Calculated properties

Li1 O2 Rb1 Zn1 (space group I-4m2), (100) slab, 5.2 Å film
functional: hybrid DFT (HSE06)
electron affinity: 2.1 eV

Be2 Zr1 (space group P6/mmm), (11-20) slab, 9.5 Å film
functional: r²SCAN+D3(BJ)
surface energy per unit area: 2.9 J m-2

Lu1 Si2 Y1 (space group Pm)
functional: hybrid DFT (HSE06)
theoretical energy band gap: 0.0 eV

Hf5TaRu6 (space group Immm), neutral Ta-on-Hf antisite (site 1 of 3), 24-atom cell, from the pure elements
functional: DFT-PBEsol
energy of formation: 1.0 eV

Ca1 Fe6 Mg1 O10 (space group Amm2)
functional: DFT (r2SCAN)
E_form: -1.9 eV/atom

P1 Pd1 Ti1 (space group Pnma), (001) slab, 3.6 Å film
functional: MS-B86bl
vacuum work function: 3.2 eV

AgPbAsS3 (space group P21/c), (001) surface, 7.2 Å film
functional: DFT (r2SCAN)
electron affinity: 3.7 eV

Nb2 Ta1 W3 (space group P4/mmm)
functional: optPBE-vdW
density of electronic states g(E) within roughly 0.2 eV on either side of the Fermi level: 0.676 states/eV per atom

Au1 La2 Si2 Zn1 (space group P-6m2)
functional: DFT-PBEsol
density of electronic states g(E) within roughly 0.4 eV on either side of the Fermi level: 0.691 states/eV per atom

NbIr8 (space group I4/mmm), (110) surface, 11.6 Å film
functional: hybrid DFT (HSE06)
vacuum work function: 5.2 eV

Al3 As3 Ga1 Sb1 (space group P3m1), (11-20) slab, 6.1 Å film
functional: DFT (LDA)
remark: doubtful: it includes the strain energy of another functional's geometry
surface energy per unit area: 0.8 J m-2

Te2 Y6 Zn1 (space group P-62m), neutral Zn-on-Te antisite defect, 27-atom cell
functional: hybrid DFT (HSE06)
density of electronic states g(E) within roughly 0.4 eV on either side of the Fermi level: 0.951 states/eV per atom